First-principles data

sodium iridium telluride (NaIrTe2) (P6_3/mmc, No. 194), -0.75% (0001) biaxial strain by r2SCAN meta-GGA => mean atomic volume 26 Å³ per atom